Simulation summary

amorphous InGaZnO4 generated with a cooling rate of 270 K/ps, O atom (bonded to 2 Ga and 2 Zn; 3.09 Å from the defect) at an O vacancy holding one H (charge +1; as H on metal; the missing O was bonded to 2 In, 1 Ga and 1 Zn; nearest metals In at 2.0 Å, Zn at 2.2 Å, In at 2.8 Å, Ga at 3.3 Å and Ga at 3.5 Å) | DFT-r2SCAN (remark: not checked against measurements; a learned potential made the glass; includes a lasting rearrangement of the glass; without the cell's charged background, about 0.2 eV higher per unit of positive charge; with the core hole its sign may differ) | initial-state ΔBE(O 1s) vs. the O mean in the defect-free film 0.48 eV | initial-state O 1s core-level shift (CLS) from the same atom's binding energy in the pristine structure -0.03 eV